Simulation summary

Calculations on S substituting for N (site 1 of 2) in orthorhombic MgSiN2 (Pna21) (1 in 16) with GGA-PBE (remark: doubtful: it includes the strain energy of another functional's geometry) yield a substitution energy E_sub of 3.69 eV.